Relaxed structures from a DFT study of chd adsorbed on Mo(110) precovered with 2.7 CH2CHCH2 per nm²

They can include metastable forms and reference structures, such as a clean host or a free molecule. Learned potentials proposed many of the starting structures, and made any amorphous part.

A slab (C15H23Mo64), relaxed in rev-vdW-DF2 with the first 32 atoms held:
102
Lattice="10.9074 0 0 -3.6358 10.2836 0 0 0 25" pbc="T T F"
Mo 0 0 6
Mo 2.727 0 6
Mo 5.454 0 6
Mo 8.181 0 6
Mo -0.909 2.571 6
Mo 1.818 2.571 6
Mo 4.545 2.571 6
Mo 7.272 2.571 6
Mo -1.818 5.142 6
Mo 0.909 5.142 6
Mo 3.636 5.142 6
Mo 6.363 5.142 6
Mo -2.727 7.713 6
Mo 0 7.713 6
Mo 2.727 7.713 6
Mo 5.454 7.713 6
Mo 0.909 1.285 8.226
Mo 3.636 1.285 8.226
Mo 6.363 1.285 8.226
Mo 9.089 1.285 8.226
Mo 0 3.856 8.226
Mo 2.727 3.856 8.226
Mo 5.454 3.856 8.226
Mo 8.181 3.856 8.226
Mo -0.909 6.427 8.226
Mo 1.818 6.427 8.226
Mo 4.545 6.427 8.226
Mo 7.272 6.427 8.226
Mo -1.818 8.998 8.226
Mo 0.909 8.998 8.226
Mo 3.636 8.998 8.226
Mo 6.363 8.998 8.226
Mo 4.557 2.568 10.437
Mo -1.8 5.136 10.434
Mo 8.153 7.718 10.432
Mo 1.804 10.282 10.438
Mo 2.716 0.005 10.488
Mo 1.806 2.562 10.465
Mo 7.27 2.564 10.46
Mo 9.992 2.553 10.495
Mo 0.921 5.121 10.455
Mo 3.636 5.131 10.468
Mo 6.372 5.126 10.458
Mo 0.017 7.714 10.467
Mo 2.727 7.721 10.472
Mo 5.445 7.707 10.469
Mo 4.542 10.282 10.491
Mo 7.252 10.282 10.462
Mo -0.93 6.432 12.529
Mo 3.657 1.351 12.575
Mo 0.034 3.867 12.627
Mo 2.828 3.893 12.594
Mo 7.38 6.434 12.58
Mo 4.577 6.45 12.588
Mo -1.77 9.045 12.639
Mo 3.563 9.005 12.595
Mo 0.985 1.306 12.743
Mo 6.391 1.292 12.685
Mo 9.133 1.278 12.654
Mo 5.549 3.846 12.694
Mo 8.197 3.892 12.721
Mo 6.342 8.944 12.742
Mo 0.916 8.988 12.656
Mo 1.793 6.371 12.764
C 0.222 5.53 14.358
C 4.777 8.101 14.376
C 2.321 1.303 14.586
H 0.069 4.409 14.605
C 2.631 5.205 14.642
H 4.665 6.984 14.596
C 7.189 7.714 14.581
C -0.629 9.141 14.58
H 9.147 1.03 14.682
H 3.424 1.507 14.703
C 6.75 3.811 14.726
H 6.937 6.613 14.664
H 0.425 9.525 14.733
C 6.102 2.513 14.806
H 2.424 4.103 14.753
H -0.675 6.066 14.758
H 3.896 8.623 14.826
C -1.654 10.183 14.763
C 6.908 1.298 14.885
C 8.212 3.871 14.939
C 1.479 6.037 14.907
C 6.068 8.568 14.885
H 6.154 4.67 15.074
H -2.787 7.926 15.107
H 1.785 2.029 15.213
H 5.099 2.488 15.238
H 3.557 5.466 15.162
H -0.769 8.25 15.206
H 6.35 0.455 15.311
H 8.539 4.873 15.253
C 8.336 1.399 15.399
H -2.494 9.953 15.424
H 1.496 6.845 15.643
H 6.134 9.354 15.638
C 8.734 2.791 15.868
H 9.832 2.855 15.96
H 8.472 0.67 16.22
H 8.315 2.954 16.884

A slab (C15H23Mo64), relaxed in rev-vdW-DF2 with the first 32 atoms held:
102
Lattice="10.9074 0 0 -3.6358 10.2836 0 0 0 25" pbc="T T F"
Mo 0 0 6
Mo 2.727 0 6
Mo 5.454 0 6
Mo 8.181 0 6
Mo -0.909 2.571 6
Mo 1.818 2.571 6
Mo 4.545 2.571 6
Mo 7.272 2.571 6
Mo -1.818 5.142 6
Mo 0.909 5.142 6
Mo 3.636 5.142 6
Mo 6.363 5.142 6
Mo -2.727 7.713 6
Mo 0 7.713 6
Mo 2.727 7.713 6
Mo 5.454 7.713 6
Mo 0.909 1.285 8.226
Mo 3.636 1.285 8.226
Mo 6.363 1.285 8.226
Mo 9.089 1.285 8.226
Mo 0 3.856 8.226
Mo 2.727 3.856 8.226
Mo 5.454 3.856 8.226
Mo 8.181 3.856 8.226
Mo -0.909 6.427 8.226
Mo 1.818 6.427 8.226
Mo 4.545 6.427 8.226
Mo 7.272 6.427 8.226
Mo -1.818 8.998 8.226
Mo 0.909 8.998 8.226
Mo 3.636 8.998 8.226
Mo 6.363 8.998 8.226
Mo 5.453 0.003 10.449
Mo -1.793 5.139 10.427
Mo 3.617 5.137 10.447
Mo 8.156 7.717 10.43
Mo 2.721 0.006 10.488
Mo 10.882 0 10.478
Mo 7.294 2.55 10.459
Mo 9.993 2.547 10.503
Mo 1.811 2.563 10.466
Mo 4.573 2.569 10.45
Mo 0.916 5.124 10.451
Mo 6.381 5.12 10.458
Mo 0.02 7.719 10.47
Mo 2.724 7.723 10.481
Mo 5.447 7.703 10.468
Mo 4.546 10.271 10.485
Mo -0.931 6.424 12.528
Mo 3.676 1.355 12.59
Mo 0.03 3.857 12.616
Mo 2.815 3.898 12.6
Mo 5.496 3.914 12.593
Mo 4.586 6.43 12.579
Mo 7.384 6.425 12.594
Mo 3.555 8.989 12.603
Mo 1.02 1.298 12.738
Mo 6.422 1.3 12.698
Mo 8.181 3.902 12.722
Mo 6.342 8.93 12.74
Mo -1.77 9.05 12.652
Mo 0.915 9 12.669
Mo 9.133 1.298 12.752
Mo 1.781 6.37 12.764
C 0.198 5.525 14.351
C 4.769 8.002 14.357
H 9.881 1.651 14.525
C 2.353 1.317 14.592
C 6.699 3.321 14.595
H 0.068 4.396 14.581
H 4.731 6.873 14.565
C 7.186 7.714 14.579
C -0.629 9.143 14.589
H 3.46 1.525 14.709
C 2.602 5.206 14.652
H 6.95 6.603 14.655
H 0.43 9.511 14.748
C 7.644 1.039 14.792
C 6.471 1.894 14.836
H 5.807 3.975 14.794
H 2.395 4.105 14.76
H -0.712 6.036 14.754
H 3.857 8.438 14.826
C -1.641 10.2 14.768
C 8.01 3.89 14.945
C 1.449 6.036 14.909
C 6.034 8.529 14.877
H -2.803 7.942 15.12
H 7.462 0.035 15.177
H 1.826 2.047 15.221
H 3.525 5.467 15.173
H -0.782 8.254 15.215
C 8.975 1.597 15.271
H 7.966 4.927 15.302
H 5.596 1.58 15.412
H -2.483 9.98 15.432
H 1.457 6.843 15.646
H 6.053 9.289 15.661
C 8.847 3.003 15.843
H 9.408 0.907 16.015
H -1.061 3.435 16.012
H 8.365 2.917 16.841

A slab (C15H23Mo64), relaxed in rev-vdW-DF2 with the first 32 atoms held:
102
Lattice="10.9074 0 0 -3.6358 10.2836 0 0 0 25" pbc="T T F"
Mo 0 0 6
Mo 2.727 0 6
Mo 5.454 0 6
Mo 8.181 0 6
Mo -0.909 2.571 6
Mo 1.818 2.571 6
Mo 4.545 2.571 6
Mo 7.272 2.571 6
Mo -1.818 5.142 6
Mo 0.909 5.142 6
Mo 3.636 5.142 6
Mo 6.363 5.142 6
Mo -2.727 7.713 6
Mo 0 7.713 6
Mo 2.727 7.713 6
Mo 5.454 7.713 6
Mo 0.909 1.285 8.226
Mo 3.636 1.285 8.226
Mo 6.363 1.285 8.226
Mo 9.089 1.285 8.226
Mo 0 3.856 8.226
Mo 2.727 3.856 8.226
Mo 5.454 3.856 8.226
Mo 8.181 3.856 8.226
Mo -0.909 6.427 8.226
Mo 1.818 6.427 8.226
Mo 4.545 6.427 8.226
Mo 7.272 6.427 8.226
Mo -1.818 8.998 8.226
Mo 0.909 8.998 8.226
Mo 3.636 8.998 8.226
Mo 6.363 8.998 8.226
Mo 4.545 2.553 10.413
Mo 0.933 5.147 10.448
Mo -0.002 7.701 10.442
Mo 8.156 7.736 10.447
Mo 10.894 0.024 10.466
Mo 7.295 2.535 10.462
Mo 1.796 2.586 10.453
Mo 9.986 2.586 10.48
Mo -1.793 5.122 10.469
Mo 3.652 5.148 10.475
Mo 6.383 5.12 10.468
Mo 2.727 7.726 10.503
Mo 5.431 7.702 10.458
Mo -0.901 10.264 10.462
Mo 1.852 10.266 10.474
Mo 4.559 10.25 10.495
Mo 3.634 1.323 12.538
Mo -0.895 6.444 12.525
Mo 0.913 1.244 12.618
Mo 6.378 1.238 12.587
Mo 2.743 3.771 12.591
Mo 5.486 3.854 12.624
Mo 1.832 6.392 12.65
Mo 7.31 6.428 12.573
Mo -1.774 9.029 12.607
Mo 9.062 1.309 12.716
Mo 0.045 3.894 12.738
Mo 4.538 6.347 12.675
Mo 3.761 8.931 12.749
Mo 6.41 8.976 12.731
Mo 8.131 3.892 12.754
Mo 0.92 8.974 12.768
C 4.644 0.487 14.392
C 0.336 5.597 14.381
H 3.156 9.617 14.516
C 10.219 0.403 14.633
H 3.754 1.206 14.572
C 1.401 3.384 14.566
C 5.248 4.693 14.647
C 7.746 5.148 14.58
H 1.339 6.117 14.639
C -0.586 8.865 14.612
H -1.419 9.641 14.649
H 2.396 3.915 14.693
C 6.644 4.193 14.724
H 7.408 6.228 14.682
H -0.472 6.22 14.813
C 5.17 8.629 14.779
H 0.304 0.825 14.889
H 5.529 0.965 14.86
C 9.04 1.229 14.95
C 0.268 4.225 14.882
C 6.506 9.234 14.86
C 0.718 9.431 14.91
H 5.135 5.756 14.951
H 1.447 2.415 15.076
H 4.525 4.09 15.212
H 8.609 5.019 15.243
H 5.157 7.605 15.16
H -0.838 7.991 15.219
H 9.298 2.226 15.326
C 3.992 9.431 15.286
H 6.817 3.318 15.361
H 7.289 8.742 15.444
H -0.466 3.936 15.639
H 1.334 8.985 15.694
C 8.029 0.519 15.827
H 7.139 1.148 15.998
H 3.45 8.839 16.044
H 8.48 0.347 16.828

A slab (C15H23Mo64), relaxed in rev-vdW-DF2 with the first 32 atoms held:
102
Lattice="10.9074 0 0 -3.6358 10.2836 0 0 0 25" pbc="T T F"
Mo 0 0 6
Mo 2.727 0 6
Mo 5.454 0 6
Mo 8.181 0 6
Mo -0.909 2.571 6
Mo 1.818 2.571 6
Mo 4.545 2.571 6
Mo 7.272 2.571 6
Mo -1.818 5.142 6
Mo 0.909 5.142 6
Mo 3.636 5.142 6
Mo 6.363 5.142 6
Mo -2.727 7.713 6
Mo 0 7.713 6
Mo 2.727 7.713 6
Mo 5.454 7.713 6
Mo 0.909 1.285 8.226
Mo 3.636 1.285 8.226
Mo 6.363 1.285 8.226
Mo 9.089 1.285 8.226
Mo 0 3.856 8.226
Mo 2.727 3.856 8.226
Mo 5.454 3.856 8.226
Mo 8.181 3.856 8.226
Mo -0.909 6.427 8.226
Mo 1.818 6.427 8.226
Mo 4.545 6.427 8.226
Mo 7.272 6.427 8.226
Mo -1.818 8.998 8.226
Mo 0.909 8.998 8.226
Mo 3.636 8.998 8.226
Mo 6.363 8.998 8.226
Mo 5.454 0.006 10.427
Mo 4.558 2.574 10.423
Mo -1.805 5.141 10.435
Mo 8.152 7.725 10.442
Mo 10.901 0.01 10.472
Mo 1.817 2.558 10.47
Mo 7.274 2.565 10.458
Mo 9.982 2.558 10.488
Mo 0.919 5.118 10.456
Mo 3.632 5.129 10.47
Mo 6.372 5.129 10.46
Mo 0.029 7.708 10.463
Mo 2.715 7.724 10.486
Mo 5.447 7.71 10.473
Mo -0.903 10.278 10.482
Mo 4.553 10.278 10.489
Mo -0.927 6.424 12.526
Mo 3.623 1.278 12.612
Mo 6.415 1.294 12.648
Mo 0.028 3.861 12.634
Mo 2.83 3.86 12.608
Mo 4.577 6.442 12.591
Mo 7.361 6.431 12.596
Mo -1.814 8.981 12.572
Mo 3.563 9.001 12.586
Mo 0.924 1.321 12.683
Mo 9.134 1.278 12.668
Mo 5.529 3.84 12.68
Mo 8.194 3.896 12.713
Mo 0.857 9.018 12.724
Mo 1.795 6.355 12.757
Mo 6.346 8.94 12.782
C 0.22 5.536 14.362
C 4.747 8.092 14.378
C 2.574 1.217 14.587
H 0.058 4.421 14.617
C 2.622 5.17 14.633
H 4.622 6.973 14.591
C 7.141 7.679 14.637
C -0.422 9.048 14.579
C 3.592 0.165 14.739
H 9.239 1.076 14.696
C 6.732 3.78 14.708
H 2.369 4.076 14.736
H 6.864 6.583 14.69
H -1.53 8.925 14.698
H 1.517 0.855 14.771
C 6.982 1.282 14.848
C 6.128 2.461 14.779
H -0.667 6.086 14.765
H 3.856 8.615 14.807
C 8.187 3.893 14.937
C 1.491 6.026 14.901
C 6.026 8.546 14.921
H 6.1 4.622 15.04
H 2.752 2.107 15.203
H 5.118 2.394 15.191
H 3.551 5.401 15.162
H 8.054 7.863 15.206
H 0.07 8.313 15.228
H 6.462 0.405 15.252
H 8.479 4.906 15.251
H 4.442 0.392 15.39
C 8.399 1.425 15.388
H 1.53 6.817 15.654
H 6.086 9.326 15.679
C 8.743 2.829 15.863
H 9.838 2.931 15.961
H 8.537 0.703 16.215
H 8.316 2.972 16.878

A slab (C15H23Mo64), relaxed in rev-vdW-DF2 with the first 32 atoms held:
102
Lattice="10.9074 0 0 -3.6358 10.2836 0 0 0 25" pbc="T T F"
Mo 0 0 6
Mo 2.727 0 6
Mo 5.454 0 6
Mo 8.181 0 6
Mo -0.909 2.571 6
Mo 1.818 2.571 6
Mo 4.545 2.571 6
Mo 7.272 2.571 6
Mo -1.818 5.142 6
Mo 0.909 5.142 6
Mo 3.636 5.142 6
Mo 6.363 5.142 6
Mo -2.727 7.713 6
Mo 0 7.713 6
Mo 2.727 7.713 6
Mo 5.454 7.713 6
Mo 0.909 1.285 8.226
Mo 3.636 1.285 8.226
Mo 6.363 1.285 8.226
Mo 9.089 1.285 8.226
Mo 0 3.856 8.226
Mo 2.727 3.856 8.226
Mo 5.454 3.856 8.226
Mo 8.181 3.856 8.226
Mo -0.909 6.427 8.226
Mo 1.818 6.427 8.226
Mo 4.545 6.427 8.226
Mo 7.272 6.427 8.226
Mo -1.818 8.998 8.226
Mo 0.909 8.998 8.226
Mo 3.636 8.998 8.226
Mo 6.363 8.998 8.226
Mo 8.176 0.018 10.448
Mo 0.921 5.114 10.432
Mo -0.011 7.692 10.441
Mo 0.013 0.006 10.455
Mo 2.731 0.003 10.49
Mo 5.437 0.007 10.478
Mo -0.888 2.567 10.482
Mo 1.843 2.578 10.463
Mo 4.554 2.567 10.477
Mo 7.28 2.577 10.458
Mo -1.814 5.149 10.457
Mo 6.359 5.145 10.456
Mo 3.63 5.154 10.456
Mo -2.731 7.722 10.457
Mo 2.701 7.726 10.456
Mo 5.445 7.699 10.471
Mo 9.089 1.162 12.608
Mo -0.051 3.784 12.649
Mo 8.167 3.823 12.612
Mo 5.448 3.941 12.576
Mo -0.882 6.337 12.553
Mo 4.528 6.429 12.636
Mo 1.836 6.519 12.594
Mo -1.838 8.942 12.608
Mo 3.589 9.011 12.597
Mo 6.309 8.984 12.607
Mo 3.616 1.324 12.708
Mo 6.373 1.327 12.734
Mo 2.77 3.857 12.674
Mo 7.276 6.453 12.723
Mo 0.884 1.286 12.777
Mo 0.847 9.012 12.774
C -2.071 7.284 14.35
C 6.726 3.098 14.358
H 2.424 4.719 14.35
C 3.072 7.385 14.424
C 7.709 0.845 14.595
H 7.749 3.58 14.607
C 6.384 7.532 14.578
C 1.598 7.561 14.632
H -1.923 8.397 14.608
H 3.581 8.368 14.642
H 8.734 1.311 14.706
C 3.135 2.538 14.737
H 6.51 8.655 14.716
C 2.335 1.317 14.838
C 0.286 2.677 14.823
H 5.944 3.792 14.77
H -1.196 6.72 14.763
C 6.612 1.738 14.883
C 7.573 6.755 14.862
C 0.903 1.349 14.96
C 1.053 8.9 14.956
H 4.147 2.434 15.135
H -0.77 2.669 15.118
C 2.491 3.852 15.147
H 1.078 6.726 15.123
H 3.551 6.661 15.108
H 5.487 7.2 15.107
H 4.069 10.178 15.139
H 2.847 0.412 15.173
H 1.76 9.607 15.407
H 0.394 0.523 15.464
H 0.119 8.851 15.532
H 5.86 1.482 15.635
C 1.061 3.721 15.639
H 0.559 4.702 15.595
H 7.563 5.932 15.583
H 3.147 4.358 15.876
H 1.066 3.403 16.703
